DFT results

formula, space group, experiment, functional, remark, formation energy from the elements [eV atom⁻¹]
ordered GaAs₀.₂Sb₀.₈, #160, -, r2SCAN meta-GGA, -, -0.26
WBi₆O₁₂, #148, -, r2SCAN+D3(BJ), doubtful: it includes the strain energy of another functional's geometry, -1.57
LuSc2InGaN5, Imm2, -, DFT (PBEsol), -, -1.15
Pt₃Ge, #140, -, vdW-DF-cx, doubtful: it includes the strain energy of another functional's geometry, -0.29
PbZr₃Sr₄O₁₂, #229, -, WC, -, -2.94
Co7Cu, Fm-3m, -, r2SCAN+rVV10, -, 0.05
CrC₄, #128, -, SCAN+rVV10, -, 0.87
Al₂InZn₂, #139, -, MS-B86bl, -, 0.07
CdAg₂GeSe₄, #82, -, DFT (PBEsol), -, -0.26
Zr₄N₂AsSb, #187, -, DFT (PBEsol), -, -1.39
Pt₂HfSi₂, #139, -, HSE06 hybrid DFT, -, -0.86
MgCd3S2Se2, R3m, -, WC, -, -0.79
ThSrF₆, #148, -, PET-MAD-S 1.6 (machine-learned potential), -, -4.32
Bi₃In₃S₂Se₂Te₅, #8, -, rVV10, -, -0.32
Cd₅Sr, #191, -, SOGGA11, doubtful: it relaxed to a cell whose proportions differ from the given one's by over 8%, -0.19
Mg2HfPt3, P4/mmm, -, r2SCAN meta-GGA, -, -0.98
CaP2O6, C2/m, "CaP2O6 (amorphous): formation enthalpy -587 kcal/mol (298 K, glassy)", HSE06 hybrid DFT, -, -2.42
NiCu₃, #225, -, HSE06 hybrid DFT, doubtful: it includes the strain energy of another functional's geometry, 0.09
AgW₇, #12, -, r2SCAN+SOC, -, 0.32
GaCu₈, #139, -, SG4, -, -0.06
Al₄Cu₄W₃Cr, #107, -, HSE06 hybrid DFT, -, -0.01
In5AsSb4, I-4, -, SevenNet-0 (machine-learned potential), -, -0.13
CdBe₂Se₃, #9, -, r2SCAN meta-GGA, -, -0.84
MoNb₂, #139, -, vdW-DF-cx, doubtful: it includes the strain energy of another functional's geometry, -0.10